bare (110) face of molybdenum, bis(cyclopentadienyl)dihydridomolybdenum adsorbed on a full inhibitor layer of bis(dimethylamino)dimethylsilane (bound by SiMe2(NMe2)2 → SiC6H17N2* + ½ H2; 2.0 per nm²), 1.54 nm² cell
functional: r2SCAN+rVV10
shortest Mo–H distance between the molecule and an inhibitor (Mo in the molecule, H in the inhibitor): 3.35 Å
elevation of the precursor's Mo above the highest non-hydrogen atom of the undisturbed layer: 1.7 Å
total Bader charge of the adsorbed molecule: 0.01 e